First-principles data

RPBE gives Al2 B4 N5 P1 (C222) (remark: doubtful) an electron effective mass of 0.40 m_e.
GGA-PBE gives Cd6 S6 Se1 Te3 Zn4 (P1) an electron effective mass of 0.11 m_e.
r²SCAN+D3(BJ)-ATM predicts that Lu1 O3 Y1 (C2/m) has an electron effective mass of 0.82 m_e.
GGA-PBEsol gives Br12 Cd1 Cs4 Pb3 (Im3̄m) an electron effective mass of 0.28 m_e.